Simulation summary

Within r²SCAN, Ti₂CS MAX phase is found to have an elastic constant C11 of 352 GPa, an elastic constant C12 of 102 GPa, an elastic constant C13 of 104 GPa, an elastic constant C33 of 378 GPa and an elastic constant C44 of 164 GPa.

Sc₃InS (space group No. 221) was studied in r²SCAN, where its elastic constant C11 equals 205 GPa, its elastic constant C12 equals 19.7 GPa and its elastic constant C44 equals 34.4 GPa.

Within r²SCAN+rVV10, C32H28F6N8O4Zn (space group P-1) is found to have an elastic constant C24 of 1.0 GPa, an elastic constant C25 of 1.2 GPa, an elastic constant C26 of -1.8 GPa, an elastic constant C34 of 8.8 GPa, an elastic constant C35 of -2.7 GPa and an elastic constant C36 of -2.4 GPa.

Within r²SCAN, Cr₃Ga₄ (space group No. 12) is found to have an elastic constant C44 of 70.8 GPa, an elastic constant C55 of 64.4 GPa, an elastic constant C66 of 55.7 GPa, an elastic constant C15 of 7.2 GPa, an elastic constant C25 of 4.5 GPa and an elastic constant C35 of 1.8 GPa.

Within r²SCAN+rVV10, La₄BiAsTe₂ (space group No. 10) is found to have an elastic constant C11 of 100 GPa, an elastic constant C12 of 30.9 GPa, an elastic constant C13 of 47.6 GPa, an elastic constant C22 of 103 GPa, an elastic constant C23 of 47.8 GPa and an elastic constant C33 of 87.3 GPa.

SrSn₄(PO₄)₆ (space group No. 148) was studied in r²SCAN, where its elastic constant C15 equals -0.9 GPa.

Within r²SCAN, LaRh₂Al₂ (space group No. 139) is found to have an elastic constant C11 of 168 GPa, an elastic constant C12 of 90.7 GPa, an elastic constant C13 of 83.9 GPa, an elastic constant C33 of 193 GPa, an elastic constant C44 of 34.1 GPa and an elastic constant C66 of 45.5 GPa.

Ti₂FePt₂CuAl₂ (space group No. 115) was studied in r²SCAN, where its elastic constant C11 equals 295 GPa, its elastic constant C12 equals 85.5 GPa, its elastic constant C13 equals 156 GPa, its elastic constant C33 equals 222 GPa, its elastic constant C44 equals 99.8 GPa and its elastic constant C66 equals 34.3 GPa.

BaRhBi₂ (space group No. 63) was studied in r²SCAN+rVV10, where its elastic constant C11 equals 79.9 GPa, its elastic constant C12 equals 40.0 GPa, its elastic constant C13 equals 42.9 GPa, its elastic constant C22 equals 96.2 GPa, its elastic constant C23 equals 52.7 GPa and its elastic constant C33 equals 102 GPa.

Within r²SCAN, VPd6Ga (space group P4/mmm) is found to have an elastic constant C11 of 231 GPa, an elastic constant C12 of 156 GPa, an elastic constant C13 of 158 GPa, an elastic constant C33 of 220 GPa, an elastic constant C44 of 92.7 GPa and an elastic constant C66 of 94.9 GPa.

Within r²SCAN, MnSc₂ZrS₆ (space group No. 146) is found to have an elastic constant C11 of 127 GPa, an elastic constant C12 of 62.5 GPa, an elastic constant C13 of 58.8 GPa, an elastic constant C33 of 132 GPa, an elastic constant C44 of 38.9 GPa and an elastic constant C14 of -2.3 GPa.

Within r²SCAN, ZrTiC (space group No. 59) is found to have an elastic constant C11 of 315 GPa, an elastic constant C12 of 81.8 GPa, an elastic constant C13 of 67.0 GPa, an elastic constant C22 of 330 GPa, an elastic constant C23 of 88.1 GPa and an elastic constant C33 of 165 GPa.

Within r²SCAN, CoRu₇ (space group No. 187) is found to have an elastic constant C11 of 540 GPa, an elastic constant C12 of 199 GPa, an elastic constant C13 of 181 GPa, an elastic constant C33 of 624 GPa and an elastic constant C44 of 160 GPa.

Y4Ni2SnGe4 (space group C2/m) was studied in r²SCAN, where its elastic constant C11 equals 162 GPa, its elastic constant C12 equals 67.7 GPa, its elastic constant C13 equals 41.8 GPa, its elastic constant C22 equals 169 GPa, its elastic constant C23 equals 67.7 GPa and its elastic constant C33 equals 157 GPa.

Within r²SCAN+U+rVV10, FeP₅O₁₅ (space group No. 11) is found to have an elastic constant C44 of 9.9 GPa, an elastic constant C55 of 12.6 GPa, an elastic constant C66 of 26.3 GPa, an elastic constant C15 of 2.4 GPa, an elastic constant C25 of 1.5 GPa and an elastic constant C35 of 1.7 GPa.

Zn₂VN₃ (space group No. 36) was studied in r²SCAN, where its elastic constant C11 equals 268 GPa, its elastic constant C12 equals 118 GPa, its elastic constant C13 equals 114 GPa, its elastic constant C22 equals 265 GPa, its elastic constant C23 equals 127 GPa and its elastic constant C33 equals 285 GPa.

Within r²SCAN+U, MgAl₂VO₆ (space group No. 1) is found to have an elastic constant C11 of 423 GPa, an elastic constant C12 of 165 GPa, an elastic constant C13 of 118 GPa, an elastic constant C22 of 373 GPa, an elastic constant C23 of 109 GPa and an elastic constant C33 of 381 GPa.

Within r²SCAN+U, BaCoV2O8 (space group P-3) is found to have an elastic constant C11 of 89.7 GPa, an elastic constant C12 of 8.6 GPa, an elastic constant C13 of 32.7 GPa, an elastic constant C33 of 88.9 GPa, an elastic constant C44 of 45.8 GPa and an elastic constant C14 of 5.0 GPa.

Y4MgZn2Ga (space group R-3m) was studied in r²SCAN, where its elastic constant C11 equals 115 GPa, its elastic constant C12 equals 40.9 GPa, its elastic constant C13 equals 27.1 GPa, its elastic constant C33 equals 123 GPa, its elastic constant C44 equals 30.7 GPa and its elastic constant C14 equals -9.7 GPa.

BaMnSiSe₄ (space group No. 11) was studied in r²SCAN+rVV10, where its elastic constant C11 equals 61.6 GPa, its elastic constant C12 equals 17.2 GPa, its elastic constant C13 equals 30.0 GPa, its elastic constant C22 equals 68.3 GPa, its elastic constant C23 equals 11.8 GPa and its elastic constant C33 equals 76.8 GPa.

Within r²SCAN+U, Cs3Fe2F9 (space group P63/mmc) is found to have an elastic constant C11 of 45.2 GPa, an elastic constant C12 of 22.4 GPa, an elastic constant C13 of 14.2 GPa, an elastic constant C33 of 34.3 GPa and an elastic constant C44 of 12.3 GPa.

Cr4GaC2As (space group P-6m2) was studied in r²SCAN, where its elastic constant C11 equals 263 GPa, its elastic constant C12 equals 109 GPa, its elastic constant C13 equals 84.0 GPa, its elastic constant C33 equals 252 GPa and its elastic constant C44 equals 104 GPa.

Within r²SCAN, CoPd₂Te₂ (space group No. 72) is found to have an elastic constant C11 of 147 GPa, an elastic constant C12 of 51.8 GPa, an elastic constant C13 of 78.7 GPa, an elastic constant C22 of 149 GPa, an elastic constant C23 of 82.9 GPa and an elastic constant C33 of 186 GPa.

Within r²SCAN, Ta2Nb3Mo2 (space group C2/m) is found to have an elastic constant C11 of 267 GPa, an elastic constant C12 of 187 GPa, an elastic constant C13 of 154 GPa, an elastic constant C22 of 294 GPa, an elastic constant C23 of 164 GPa and an elastic constant C33 of 291 GPa.

Within r²SCAN, Zr2FeSi2 (space group C2/m) is found to have an elastic constant C46 of 2.4 GPa.

Li₄P₂O₇ (space group No. 14) was studied in r²SCAN, where its elastic constant C11 equals 112 GPa, its elastic constant C12 equals 28.6 GPa, its elastic constant C13 equals 51.8 GPa, its elastic constant C22 equals 90.7 GPa, its elastic constant C23 equals 34.9 GPa and its elastic constant C33 equals 121 GPa.

Within r²SCAN, Sr₂ScZn₃Sn₄ (space group No. 115) is found to have an elastic constant C11 of 74.6 GPa, an elastic constant C12 of 41.5 GPa, an elastic constant C13 of 34.9 GPa, an elastic constant C33 of 97.1 GPa, an elastic constant C44 of 31.6 GPa and an elastic constant C66 of 25.2 GPa.

Within r²SCAN+rVV10, orthorhombic PdS₂ (space group No. 61) is found to have an elastic constant C44 of 5.0 GPa, an elastic constant C55 of 8.2 GPa and an elastic constant C66 of 65.2 GPa.

ScTa₂Ru₃ (space group No. 123) was studied in r²SCAN, where its elastic constant C11 equals 358 GPa, its elastic constant C12 equals 163 GPa, its elastic constant C13 equals 148 GPa, its elastic constant C33 equals 342 GPa, its elastic constant C44 equals 88.8 GPa and its elastic constant C66 equals 90.3 GPa.

Within r²SCAN, SrCu₂Ga₃ (space group No. 63) is found to have an elastic constant C11 of 125 GPa, an elastic constant C12 of 47.3 GPa, an elastic constant C13 of 41.6 GPa, an elastic constant C22 of 135 GPa, an elastic constant C23 of 63.4 GPa and an elastic constant C33 of 149 GPa.

Within r²SCAN, SrPt₆P₂ (space group No. 205) is found to have an elastic constant C11 of 253 GPa, an elastic constant C12 of 149 GPa and an elastic constant C44 of 53.0 GPa.

Within r²SCAN+rVV10, Bi₂OSe₂ (space group No. 129) is found to have an elastic constant C11 of 129 GPa, an elastic constant C12 of 68.8 GPa, an elastic constant C13 of 38.2 GPa, an elastic constant C33 of 74.5 GPa, an elastic constant C44 of 10.1 GPa and an elastic constant C66 of 74.8 GPa.